rev-vdW-DF2//r2SCAN+rVV10 gives the etch step *OH + *OH → *O + H2O(g) (H2O forming from OH and a neighbouring OH; once the site has reacted with 2 HBr) on bare rutile TiO2(110) (1.15 nm² cell) (remark: not checked against measurements; a better way to the gas may need less; sensitive to the slab's thickness; the initial surface may have a lower form) an effective barrier including desorption, defined as the largest rise from any state to a later state of 1.91 eV.
RPBE on rescaled rev-vdW-DF2 geometries predicts that outward hopping of atomic B at the Ta(110) facet (1.6 B atoms/nm², from the most stable subsurface site within 2.15 Å of the surface to the most stable surface site) (remark: not checked against measurements) has an Ea (overall, without ZPE) of 1.03 eV.
r2SCAN+rVV10 on rescaled rev-vdW-DF2 geometries predicts that inward diffusion of H at the Ni-terminated δ-Ni2Si(100) surface (axes b < a < c, 1.9 H atoms/nm², from its most stable site on the surface to that up to 2.15 Å deep) (remark: not checked against measurements) has an Ea (overall, without ZPE) of 1.11 eV.
r2SCAN+rVV10 on rescaled rev-vdW-DF2 geometries predicts that F diffusion into the Si-terminated C54-TiSi₂(111) surface (axes a < b < c, the most weakly bound atom of an adsorbed layer of 4.4 F atoms/nm² (3 per cell), with the others left on the surface, from its most stable site on the surface to that up to 2.15 Å deep) (remark: not checked against measurements; the clean surface is partly reconstructed; metastable, as a structure with another adatom moved lies lower; a lower route may have been missed; the saddle leads to a state with another adatom moved) has an Ea (overall, without ZPE) of 2.91 eV.